Compound & Space group & Functional & Remark & Pugh's ratio B/G & Speed of longitudinal sound waves [km/s] & S-wave velocity V$_{S}$ [km/s] & Mean acoustic wave velocity [km/s] & T$_{Debye}$ [K] & κ$_{L}$,min [W/(m K)] \\
\hline
Ni4Ag2Si7 & C2/m & r²SCAN & metallic, and in good metals electrons carry most of the heat & 2.06 & 6.50 & 3.53 & 3.94 & 488 & 1.3 \\